First-principles data

According to rev-vdW-DF2, TiPtTe4 (space group P2/m) has a D(E) averaged from about 0.2 eV below to about 0.2 eV above EF of 0.641 states/eV per atom.
At the r²SCAN level, MnO6ReSr2 (space group Fm-3m, no. 225) (P = 16 GPa) (remark: doubtful) shows a D(E) averaged from about 0.2 eV below to about 0.2 eV above EF of 0.282 states/eV per atom, a DOS spin polarization near EF of -14.56 % and a largest on-site spin moment of 2.839 Bohr magnetons.
According to PBEsol, ScPtAu2 (space group P4/mmm) has a D(E) averaged from about 0.2 eV below to about 0.2 eV above EF of 0.807 states/eV per atom and a mean Fermi speed of 3.116 10⁵ m/s.
At the LAK level, AsBaPb (space group P21/m, no. 11) shows a D(E) averaged from about 0.2 eV below to about 0.2 eV above EF of 0.556 states/eV per atom.
According to r²SCAN, In3ScTi2 (space group Cmmm, no. 65) has a D(E) averaged from about 0.2 eV below to about 0.2 eV above EF of 0.874 states/eV per atom.
According to HSE06, GaY3Zn2 (space group P-3m1, no. 164) has a D(E) averaged from about 0.2 eV below to about 0.2 eV above EF of 0.589 states/eV per atom, a polycrystalline shear modulus in the Voigt-Reuss-Hill approximation of 39.06 GPa, a Young's modulus (Voigt–Reuss–Hill average) of 97.71 GPa, a C11 of 131.9 GPa, a C12 of 39.90 GPa and a C13 of 27.07 GPa.
At the HSE06 level, a 2D sheet of S3SnTeTi (lattice fixed to that of ZrSnTeS3) shows a D(E) averaged from about 0.2 eV below to about 0.2 eV above EF of 0.156 states/eV per atom.
At the rev-vdW-DF2 level, Mo2Se6Ta (space group Cm, no. 8) ((001)-plane biaxial strain: -2.4%, cell clamped out of plane) shows a D(E) averaged from about 0.2 eV below to about 0.2 eV above EF of 0.464 states/eV per atom, an E(ε) − E(0) of 17.09 meV atom⁻¹ and a mean in-plane stress σ∥ (positive = tensile) of -5.613 GPa.
According to PBEsol, YbPdAs (space group P-62m) (remark: doubtful: two programs disagree under PBEsol) has a D(E) averaged from about 0.2 eV below to about 0.2 eV above EF of 0.484 states/eV per atom.
At the PBEsol level, Ni3AuAl2 (space group P6/mmm) shows a D(E) averaged from about 0.2 eV below to about 0.2 eV above EF of 0.665 states/eV per atom.
At the r²SCAN level, Cs2KTiF6 (space group Fm-3m) (-1.5% biaxial strain in the (111) plane) (remark: doubtful: the cells may be in different spin or electronic states, so their differences needn't come from the stated change) shows a D(E) averaged from about 0.2 eV below to about 0.2 eV above EF of 0.558 states/eV per atom and an E(ε) − E(0) of -7.217 meV atom⁻¹.
At the WC level, Ni3CuAl2 (space group P3m1) shows a D(E) averaged from about 0.2 eV below to about 0.2 eV above EF of 0.716 states/eV per atom.
At the AM05 level, FeRu5Si4 (space group P4/mmm, no. 123) (remark: not the ground state; doubtful) shows a D(E) averaged from about 0.2 eV below to about 0.2 eV above EF of 0.406 states/eV per atom.
At the r²SCAN level, CoNiAgCu (space group Pmm2) (+1% uniaxial strain along [001], other dimensions held) shows a D(E) averaged from about 0.2 eV below to about 0.2 eV above EF of 0.676 states/eV per atom, a mean Fermi speed of 3.852 10⁵ m/s, a DOS spin polarization near EF of -58.64 %, a largest on-site spin moment of 2.097 Bohr magnetons, an orbital moment m_orb of the most strongly magnetic element of 0.095 Bohr magnetons and an E(ε) − E(0) of 0.967 meV atom⁻¹.
According to r²SCAN, Ag4Sn (space group C2/m) (+3.6% biaxial strain in the (100) plane, other dimensions held) has a D(E) averaged from about 0.2 eV below to about 0.2 eV above EF of 0.268 states/eV per atom, an E(ε) − E(0) of 25.37 meV atom⁻¹ and a mean in-plane stress σ∥ (positive = tensile) of 5.563 GPa.
According to vdW-DF-cx, Ag2CuSiSe4 (space group I-42m) has a D(E) averaged from about 0.2 eV below to about 0.2 eV above EF of 0.609 states/eV per atom.
At the LDA level, Si6V2W (space group C222, no. 21) shows a D(E) averaged from about 0.2 eV below to about 0.2 eV above EF of 0.462 states/eV per atom.
According to PBEsol, Pb2SiGe2 (space group R3m) has a D(E) averaged from about 0.2 eV below to about 0.2 eV above EF of 0.286 states/eV per atom.
According to OFR2, P2ScTi (space group P4/mmm, no. 123) has a D(E) averaged from about 0.2 eV below to about 0.2 eV above EF of 0.487 states/eV per atom and a mean Fermi speed of 4.790 10⁵ m/s.
At the MN15-L level, MnTaTi2 (space group I4/mmm, no. 139) shows a D(E) averaged from about 0.2 eV below to about 0.2 eV above EF of 1.083 states/eV per atom.
At the OFR2 level, Au3Ga2 (space group P-3m1, no. 164) shows a D(E) averaged from about 0.2 eV below to about 0.2 eV above EF of 0.294 states/eV per atom.
According to PBEsol, MoN4TiZr2 (space group P2/m, no. 10) ((100)-plane biaxial strain: +3%, cell clamped out of plane) has a D(E) averaged from about 0.2 eV below to about 0.2 eV above EF of 0.362 states/eV per atom, an E(ε) − E(0) of 35.93 meV atom⁻¹ and a mean in-plane stress σ∥ (positive = tensile) of 17.26 GPa.
At the WC level, Ag2Ba (space group P6/mmm, no. 191) shows a D(E) averaged from about 0.2 eV below to about 0.2 eV above EF of 0.415 states/eV per atom and a mean Fermi speed of 5.664 10⁵ m/s.
At the BEEF-vdW level, ZrScP4 (space group P6/mmm) shows a D(E) averaged from about 0.2 eV below to about 0.2 eV above EF of 0.547 states/eV per atom.